compound  symmetry  system  functional  result
tetragonal ordered Hg0.25Cd0.75Te  I-42m  -  PBEsol  formation energy -0.32 eV/atom
RuIn3  P42/mnm  +0.8% uniaxial strain along [110]  r2SCAN  lowest optical phonon at the zone centre (negative if imaginary) 48.89 cm⁻¹
tetragonal Mn8B3C  P422  -  MACE-MPA-0 (machine-learned potential)  bulk modulus 233 GPa
cubic ZrCu4Al  F-43m  -  PET-MAD-S 1.6 (machine-learned potential)  bulk modulus 126 GPa
cubic Cs2NaRhCl6  Fm-3m  -  revTPSS  calculated smallest direct gap 1.529 eV
orthorhombic MgCd5Te6  C222  +3% shear strain between [010] and [001]  r2SCAN  lowest optical phonon at the zone centre (negative if imaginary) 35.52 cm⁻¹
MoSi2-type Ti2Zn  -  -  MS0  density of states within about 0.2 eV of the Fermi level 0.831 states/eV per atom; mean Fermi velocity 3.070 10⁵ m/s
orthorhombic LaPd2Au2Ag  Imm2  -  HSE06  density of states within about 0.4 eV of the Fermi level 0.202 states/eV per atom